According to DFT-r2SCAN, a Zn atom (bonded to 4 O; 3.45 Å from the defect) at an O vacancy (charge +2; the missing O was bonded to 4 Zn; nearest metals Zn at 2.2 Å, Zn at 2.2 Å, Zn at 2.3 Å, Zn at 2.6 Å and In at 2.9 Å) in amorphous indium-zinc oxide (1:5 In:Zn) (remark: such values missed their lab check; a learned potential made the glass) has a QCC C_Q for Zn-67 of 11.8 MHz and a quadrupole asymmetry parameter η of 0.74. At the LAK on r2SCAN geometries level, a Zn atom (bonded to 5 O; 3.12 Å from the defect) at an O vacancy holding two H (charge 0; as two H on metals; the missing O was bonded to 1 Ga and 3 Zn; nearest metals Zn at 2.0 Å, Ga at 2.2 Å, Zn at 2.3 Å, Zn at 2.3 Å and Ga at 3.3 Å) in amorphous gallium-zinc oxide (1:2 Ga:Zn) (remark: such values missed their lab check; a learned potential made the glass) shows a QCC C_Q for Zn-67 of 12.1 MHz.